Calculated properties

## ordered In1.5Ga0.5AlN2P (space group C2, no. 5)
mBEEF results
remark: doubtful: it includes the strain energy of another functional's geometry
ΔE_mix vs. Imm2 Ga2AlN2P and Imm2 In2AlN2P: 11.08 meV per atom

## ordered In0.5Ga1.5AlN2P (space group C2, no. 5)
hybrid DFT (HSE06) results
remark: doubtful: it includes the strain energy of another functional's geometry
ΔE_mix vs. Imm2 Ga2AlN2P and Imm2 In2AlN2P: 10.13 meV per atom